According to MACE-MPA-0 (machine-learned potential), Cu2ZnSiO4 in P-3m1, No. 164 has a volume of 11 Å³/atom.